r2SCAN+rVV10 run on (100) HfF4, ligand transfer F* + SiHCl(CH3)2 → H* + SiFCl(CH3)2, which hands H to a top Hf atom (originally bonded to 6 F), 1.52 nm² supercell finished: net Bader charge on the reacting Hf atom at the saddle point = 2.83 e, net Bader charge on the reacting F atom at the saddle point = -0.81 e, net Bader charge on the reacting Si atom at the saddle point = 2.94 e, net Bader charge on the reacting H atom at the saddle point = -0.58 e